Simulation summary

Compound & Case & Theory & Remark & log10 of the rate constant from the adsorbed state in s⁻¹ at 400 °C \\
\hline
amorphous SiO$_2$ surface bearing 4.1 OH groups per nm² & reaction O-H* + WCl5 → O-WCl4* + HCl at a full inhibitor layer of (dimethylamino)trimethylsilane (bound by SiMe3(NMe2) + H* → SiC3H9* + C2H7N; 2.8 per nm²), in-plane cell area 1.45 nm², pressure of the gas 10 Pa & transition-state theory on HSE06-D3(BJ)//r2SCAN+rVV10 & not checked against measurements; one patch of a glass that a learned potential made; the slab has a lower form; with estimated vibrations & -4.4 \\